{"formula": "LaScGa2", "sg": "Fm-3m", "case": "neutral Ga vacancy, 32-atom cell", "xc": "r²SCAN+D3(BJ)+SOC", "near-Fermi-level density of states (DOS, window half-width ≈ 0.4 eV) [states/eV per atom]": 0.591}
{"formula": "1T-TaS2", "sg": "P-3m1", "case": "Se substituting for Ta, 1 in 9", "xc": "r²SCAN+D3(BJ)", "substitution energy [eV]": 4.52}
{"formula": "TeSe2", "sg": "C2", "xc": "rVV10", "remark": "doubtful: it relaxed to a cell whose proportions differ from the given one's by over 8%", "effective mass of electrons [m_0]": 0.08}
{"formula": "In2Au4Sb(11-20)", "sg": "R-3m", "case": "3.6 Å thin film", "xc": "HSE12", "calculated band gap Eg [eV]": 0.00}
{"formula": "RhSbS(001)", "sg": "P2_13", "case": "12.0 Å thin film", "xc": "mTASK", "conduction band minimum below the vacuum level [eV]": 4.06}
{"formula": "RuLaBa2S5O", "sg": "I4mm", "xc": "SevenNet-l3i5 (machine-learned potential)", "remark": "not the ground state", "highest zone-center phonon frequency of the computed cell [cm-1]": 851.5}
{"formula": "Sn2SiGe3", "sg": "P1", "case": "P_Ge (site 3 of 6), sublattice concentration 1/12", "xc": "r2SCAN", "remark": "doubtful", "substitution energy [eV]": 0.15}
{"formula": "Al2Pt3(10-10)", "sg": "P6_3/mmc", "case": "9.3 Å thin film", "xc": "HSE06", "E_vac − EF [eV]": 4.51}
{"formula": "Au3Rb2CsSbAs", "sg": "Cm", "xc": "r²SCAN0", "calculated band gap Eg [eV]": 2.40}
{"formula": "AlGa3PN2As", "sg": "Pm", "xc": "PBEsol", "Hill-averaged shear modulus GH [GPa]": 62.01, "Hill-averaged Young's modulus [GPa]": 157.9, "energy of mixing ΔE_mix (reference states: Ga3AlP3As and Ga3AlN3As, both in space group Pm) [meV/atom]": 15.57, "VRH Poisson's ratio": 0.273, "calculated Vickers hardness (empirical relation) [GPa]": 9.364, "isotropic aggregate VP [km s⁻¹]": 6.355}
{"formula": "AuNaO2(100)", "sg": "Cmcm", "case": "3.6 Å thin film", "xc": "HSE06", "⟨dNN⟩ [Å]": 2.046, "distance between the top and bottom atomic planes of the slab [Å]": 1.435, "shortest interatomic distance d_min [Å]": 1.979}
{"formula": "Al3Cu3Ir2(11-20)", "sg": "P3m1", "case": "10.4 Å thin film", "xc": "BEEF-vdW", "remark": "doubtful: it includes the strain energy of another functional's geometry", "surface energy [J/m^2]": 1.55}